Task: estimate the ωB97X-D3(BJ) result for gaseous HfCl(OEt)⁻ (doublet, anion of: chloro(ethoxo)hafnium).
Answer: zero-point vibrational energy 1.915 eV

Task: estimate the ωB97X-D3(BJ) result for gaseous H2S⁺ (doublet, cation of: hydrogen sulfide).
Answer: zero-point vibrational energy 0.402 eV

Q: What does ωB97X-D3(BJ) give for gaseous NbO2(OH)⁻ (doublet, anion of: hydroxodioxoniobium)?
A: The zero-point vibrational energy is 0.492 eV, the harmonic frequency of the softest vibrational mode is 143 1/cm and the ω_max (harmonic) is 3937 1/cm.

Task: estimate the ωB97X-D3(BJ) result for gaseous BH3(NH3) (name: amminetrihydridoboron).
Answer: zero-point vibrational energy 1.909 eV, harmonic frequency of the softest vibrational mode 262 1/cm and ω_max (harmonic) 3605 1/cm

Q: What does ωB97X-D3(BJ) give for gaseous SiFClBr (name: bromochlorofluorosilyl radical)?
A: The zero-point vibrational energy is 0.158 eV.

Task: estimate the ωB97X-D3(BJ) result for gaseous AlMe2F⁺ (doublet, cation of: fluorodimethylaluminium).
Answer: zero-point vibrational energy 1.956 eV

Task: estimate the ωB97X-D3(BJ) result for gaseous Al(allyl)⁺ (doublet, rearranged, cation of: (allyl)aluminium).
Answer: zero-point vibrational energy 1.862 eV

Q: What does ωB97X-D3(BJ) give for gaseous La(OH)2⁺ (singlet, cation of: dihydroxolanthanum)?
A: The zero-point vibrational energy is 0.691 eV, the harmonic frequency of the softest vibrational mode is 128 1/cm and the ω_max (harmonic) is 3926 1/cm.

Task: estimate the ωB97X-D3(BJ) result for gaseous SiF2Br2 (name: dibromodifluorosilane).
Answer: zero-point vibrational energy 0.244 eV, harmonic frequency of the softest vibrational mode 116 1/cm and ω_max (harmonic) 984 1/cm

Task: estimate the ωB97X-D3(BJ) result for gaseous SnH(NMe2)⁺ (doublet, cation of: (dimethylamido)hydridotin).
Answer: zero-point vibrational energy 2.336 eV